Computed values

[rev-vdW-DF2] surface step MoF5* + B* → MoF4* + BF* on an Mo(110) slab carrying 23.2 preadsorbed B atoms per nm², surface cell area 1.12 nm² (remark: this method missed its lab check on clean surfaces' barriers; the barrier may be too high, as the path starts above the reactants' lowest state; only an estimate, as no saddle converged): energy of the transition state less that on the clean surface, both relative to the gas = 1.18 eV
[RPBE//rev-vdW-DF2] surface reaction H2(ads) → 2 H(ads) on Rh(111) with 2.5 preadsorbed EtCp ligands per nm², surface cell area 1.57 nm² (remark: it binds differently on the clean surface; the clean surface's cell may differ in width): energy of the transition state less that on the clean surface, both relative to the gas = 0.50 eV
[rev-vdW-DF2] the reaction H2* → 2 H* on Ru(0001) precovered with 2.5 chd per nm², 1.59 nm² cell, chd: 1,3-cyclohexadiene (remark: this method missed its lab check on clean surfaces' barriers; the clean surface's cell may differ in width): energy of the transition state less that on the clean surface, both relative to the gas = 0.22 eV